gaseous Mo(SiH3O)2Br2; ωB97M-V//ωB97X-D3(BJ); GS spin multiplicity 3
reaction [Ru(H2O)6]³⁺ + C7H5O2⁻ ⇌ [Ru(C7H5O2)(H2O)5]²⁺ + H2O in aqueous solution, ligand, in any protonation state: benzoate; LC-ωPBE-D3(BJ)/SMD//B3LYP-D4 with no outer waters (remark: the same calculation in ωB97M-V/SMD missed its lab check; the method's mean absolute error on like measurements is 8.8 log units); log₁₀ K_bind (25 °C) 15.6
low-density a-InGaZnO4 (ρ = 5.53 g/cm³), O atom (bonded to 2 In and 1 Ga; 2.65 Å from the defect) at an O vacancy (charge +2; the missing O was bonded to 2 In and 1 Ga; nearest metals In at 2.4 Å, In at 2.5 Å, Ga at 2.9 Å, Ga at 3.0 Å and Zn at 3.1 Å); r2SCAN (remark: such values missed their lab check; a learned potential made the glass); C_Q(¹⁷O) 4.91 MHz; η_Q 0.27
O interstitial in amorphous In2O3, site-averaged value; r2SCAN (remark: a learned potential made the glass; not checked against measurements, and a related check on crystals missed); charge-state transition level (0/2−) referenced to the VBM 0.64 eV
zb-GaN:Mg,Ti with Mg on 8.33% and Ti on 8.33% of cation sites, stress-free, Ga40Mg4Ti4N48 SQS supercell, one configuration; PBEsol (remark: not checked against measurements); total energy difference with respect to the wurtzite phase 5.8 meV per formula unit
clean tungsten (110) surface, reaction Hf(NEtMe)4 → Hf(NEtMe)3* + NEtMe* (Hf(NEtMe)4 = tetrakis(ethylmethylamido)hafnium) at a full inhibitor layer of (dimethylamino)trimethylsilane (bound by SiMe3(NMe2) → SiC5H14N* + ½ H2; 2.0 per nm²), lateral cell area: 1.48 nm²; rev-vdW-DF2//r2SCAN+rVV10 (remark: not checked against measurements; its electronic state is in doubt; the inhibitors move aside, over an unknown barrier); E_a from the adsorbed state 2.48 eV
a free-standing (001) film of 6 cation layers cut from polar orthorhombic (Pca21) HfO2, polar axis c, 1×2 cell, with 2 × (OH⁻ added on the positive face and H⁺ added on the negative face), doped with 2 Lu for Hf and 1 O vacancy per 52 Å² cell, dopants in the outermost cation layer at the polarization's positive face; r2SCAN on r2SCAN+rVV10 geometries (remark: not checked against measurements; includes a lasting rearrangement of the host; sensitive to the arrangement of H); change in the vacuum level difference across the slab relative to the undoped slab (positively polarised face minus negatively polarised face) -0.10 eV
β-Si3N4, O interstitial, ground-state structure at each charge state q; r2SCAN (remark: a doubtful state; not checked against measurements); Ω_rel for q = -2 with E_F at the valence-band maximum 3.9 Å³; charge-state -2 relaxation volume, Fermi level pinned to the conduction band edge -0.7 Å³; linear strain dependence of the formation energy under in-plane biaxial tension on (001), defect charge -2, Fermi level pinned at the valence band edge -144 meV/%; dE_f/dε for uniaxial stress ∥ [100] (ε > 0 in tension, q = -2, E_F = E_VBM, min. over orientations) -143 meV/%; max. dE_f/dε over orientations (uniaxial stress ∥ [100], tensile ε > 0, q = -2, E_F = E_VBM) 64 meV/%
zincblende GaP (space group F-43m), Co-on-Ga substitution; DD-RSH-CAM (remark: this method missed its lab check); max. stable charge state q 0.00 e; lowest thermodynamically stable charge state -1 e
[Co(C6H4N3)(H2O)5]²⁺(aq), octahedral, quintet, ligand bound by 1 ring N; ligand, in any protonation state: benzotriazole; ωB97M-V/SMD//B3LYP-D4 with no outer waters (remark: a ligand is largely a radical, so the oxidation state is only formal); ε_HOMO -9.886 eV; orbital energy of the possibly diffuse LUMO -3.540 eV; gas-to-solution transfer energy (continuum solvent model) -773.1 kJ/mol; dipole moment about the center of mass 7.19 D
In(CH3)3 adsorbed on the clean GaAs(110) surface, coverage 0.74 per nm², reacted: split into InC2H6 (on As) and CH3 (on Ga), 1 In-C bond opened; HSE06-D3//r2SCAN+rVV10 (remark: the same calculation in r2SCAN+rVV10 missed its lab check; other products may be lower); reactive adsorption energy relative to the gas-phase molecule (negative = exothermic) -2.03 eV
NH3 attack on a SiF3-OSiH3 cluster representing SiO2 with Si–O bond rupture in aqueous medium, extra explicit waters: 3, etchant: 1 M, mechanism: associative; LC-ωPBE-D3(BJ)/SMD//B3LYP-D4 (remark: this method missed its lab check); free energy of activation ΔG_act (25 °C, max. rise from reactants or any prior minimum, even off-path) 80.0 kJ/mol; log₁₀(k_TST/s⁻¹) per bond (25 °C, [etchant] = 1 M) -1.2
gas-phase abstraction CuI + H → Cu + HI; ωB97X-D3(BJ); entropy of activation at 298 K and 1 bar (doublet pathway, from separated reactants) -91.4 J/(mol K); ΔZPE‡ (doublet, relative to separated reactants) 9.5 kJ/mol
amorphous phosphosilicate with a 1:8 phosphorus-to-silicon atom ratio (represented by Si32P4O74), reaction P=O + NH3 → P(NH2)-OH of one molecule with one P=O bond, for one 1.45 Å P=O bond chosen for a low-energy transition state, attacked P bonded to 4 O, double-bonded O to 1 P; r2SCAN+rVV10 (remark: the glass is a bond-switching model; other bonds change too); zero-point energy correction to the pre-reaction complex energy (relative to the free gas and the empty glass) 0.18 eV
gas-phase electron-impact dissociative ionization e + MoO2 → MoO⁺ + O + 2e; CCSD(T)//ωB97X-D3(BJ) (remark: not checked against measurements; some of this molecule's thresholds have a large triples correction; a ground state's spin is unsure); 0 K thermochemical threshold energy 13.89 eV
wurtzite GaN with Lu on 8.33% of the cation sites, (0001) film at -2% biaxial strain, one quasi-random Ga44Lu4N48 cell; r2SCAN+rVV10; average effective coordination number of Ga 4.0; mean bond length around Ga 1.933 Å; average effective coordination number of Lu 4.0; mean bond length around Lu 2.125 Å; average effective coordination number of N 3.9; mean bond length around N 1.941 Å